Crystal  Space group  Case  Functional  Remark  ⁹¹Zr Fermi contact term A_iso [MHz]
monoclinic ZrO2  No. 14  yttrium-on-zirconium substitution (YZr), charge +1, spin 1, about C1 symmetry, nucleus: Zr with 7 O at 2.09 to 2.17 Å, 2.17 Å from the atom with the most spin  r²SCAN on HSE06 geometries  a lower, rearranged state exists; the isotropic part is numerically unsure by about 3 MHz; the isotropic part lacks core polarization; in a test radical the isotropic part was over 25% off the all-electron value  11.3